Computed values

formula, space group, system, functional, total aluminum spin population [electrons], total oxygen spin population [electrons], total rhenium spin population [electrons]
alpha-aluminium oxide, "R-3c, no. 167", "Re_Al center, +1 charge state, S = 3/2, symmetry close to C3", HSE, 0.06, 0.68, 2.27